First-principles data

ZnCd₃O₄ (space group P4̄3m)
functional: revPBE
volume: 16.0 Å3/atom

Zn₃CdSe₄ (space group I4̄2m)
functional: MACE-MPA-0+D3(BJ) (machine-learned potential)
volume: 23.8 Å3/atom

ThPd₂H₂ (space group P6/mmm)
functional: r2SCAN
volume: 13.6 Å3/atom

Cu₂AlGaO₄ (space group P3̄m1)
functional: r²SCAN+D3(BJ)-ATM
volume: 10.3 Å3/atom

ilmenite-type zinc metatitanate
functional: PBEsol
volume: 10.3 Å3/atom

RuCuAl₄ (space group P2₁/m)
functional: SevenNet-l3i5 (machine-learned potential)
volume: 16.0 Å3/atom

Mg₃ZnS₂Se₂ (space group Fmm2)
functional: PET-OMat-S+D3(BJ) (machine-learned potential)
volume: 23.2 Å3/atom

Ge₄Te₃S (space group Pm3̄m)
functional: PBEsol
volume: 24.1 Å3/atom